Simulation summary

NbW3S5Te3 (space group P3m1), neutral Te vacancy (site 3 of 3), 36-atom cell by rVV10 → near-Fermi-level density of states (DOS, window half-width ≈ 0.4 eV) 0.214 states/eV per atom
rhombohedral ordered Hf₀.₇₅Ti₀.₂₅S₂ (space group R3̄m) by r²SCAN → ΔE_f -1.7 eV atom⁻¹
MnS₂, arsenic incorporated on the sulfur sublattice (AsS) in a sheet, 1-in-24 replacement by r²SCAN (remark: doubtful) → electron work function 6.0 eV
AuBi, film, in (101̄0) orientation,, ≈12 Å thick, Bi → Pb substitution at the outermost Bi sites by PBEsol → electron work function 3.9 eV
rhombohedral Ta₅W₂(0001) (space group R3̄m), 13.0 Å thick film by HSE06 → calculated band-gap energy 0.0 eV
tetragonal CoPtPdNi (space group I4̄m2) by PET-OMat-S (machine-learned potential) (remark: without LO-TO splitting) → highest-frequency Γ mode without LO–TO splitting 227 cm⁻¹
BaMg2S3 (space group Immm) by optB86b-vdW → electron effective mass 0.45 m_e
triclinic Cu₃As₂O₈ (space group P1̄), molybdenum incorporated on the arsenic sublattice (MoAs), 1-in-4 replacement by r2SCAN+rVV10 (remark: not the ground state) → M_tot per cell 5 Bohr magnetons, maximum local spin moment 0.665 Bohr magnetons